{"compound": "Si(111), with one Cl on each top Si atom, after replacing 7.8 Cl per nm² by F", "system": "removal of one surface atom as SiF4(g), 1.15 nm² cell", "method": "HSE06//r2SCAN+rVV10", "remark": "not checked against measurements; an upper bound", "removal energy (at the easiest site found, with any ligands taken from the surface) [eV]": 4.84}